At the DFT-PBEsol level, Al5InAs6 (Cm, monoclinic) shows a volume of 23.7 Å³ per atom.